First-principles data

| crystal | space group | theory | longitudinal wave velocity of the polycrystalline aggregate [km/s] | speed of sound (shear waves, polycrystal) [km/s] | θ_D^el [K] |
|---|---|---|---|---|---|
| Ta3Ni | Pm-3n | SevenNet-l3i5 (machine-learned potential) | 4.332 | 2.023 | 265.3 |
| TaRuCu4 | F-43m | MACE-MPA-0 (machine-learned potential) | 5.139 | 2.589 | 370.5 |
| Ir7In | Fm-3m | PBEsol | 5.259 | 2.946 | 399.7 |
| ordered ZrSi0.25Ge1.75 | Cm | PBEsol | 5.714 | 3.414 | 432.8 |